DFT results

crystal	space group	system	method	remark	result
Pb6S5Se	P-3m1	I substituting for S (site 2 of 3), 1 in 15	r2SCAN	-	lattice parameter a 4.271 Å; unit cell dimension c 21.10 Å; average distance from the dopant site to its 6 nearest neighbors 3.312 Å; relative change in mean atomic volume 2.357 %
orthorhombic CuNi(100) slab	Pnma	3.5-Å-thick slab	HSEsol	-	net spin moment 0.44 μB per atom
InGa4Al3N8	Cm	neutral Al vacancy (site 2 of 3), 32-atom cell, from the pure elements	r2SCAN+rVV10	doubtful: it includes the strain energy of another functional's geometry	formation energy E_f 9.37 eV
tetragonal CdCs2GeTe4(100) slab	I-42m	4.5-Å-thick slab	r2SCAN	-	EA 3.49 eV
trigonal GaAg7Au3	P3	cadmium atom occupying a silver lattice site (CdAg) (next to 7 Ag, 2 Au and 2 Ga), site fraction 1/21	HSE12s	-	density of states N(E) averaged over approximately E_F ± 0.4 eV 0.253 states/eV per atom
orthorhombic AuRu2Y5	Fmmm	neutral argon interstitial (Ar_{i}), supercell of 32 atoms	r2SCAN	-	largest atomic shift in the host crystal 0.415 Å
tetragonal SnTl2MgTe4	I-42m	-	WC	-	computed largest spacing between adjacent energy levels near the Fermi level 0.560 eV; computed energy separation between the highest filled and lowest empty states 0.560 eV
monoclinic Zn2AuLa8(100) slab	C2/m	9.0-Å-thick slab	HSE06	-	density of states N(E) averaged over approximately E_F ± 0.2 eV 0.874 states/eV per atom